With SevenNet-0 (machine-learned potential), we obtain for Zn2Sn3O8 [P63mc] a mean atomic volume of 12.7 Å3/atom.
Calculations on the strontium tin bromide SrSnBr4 [P4/nmm] with MACE-MPA-0+D3(BJ) (machine-learned potential) yield a mean atomic volume of 32.0 Å3/atom.